Computed values

Cr2TiN2H [P-3m1, no. 164] by DFT-PBEsol -> calculated VBM–CBM gap 0.00 eV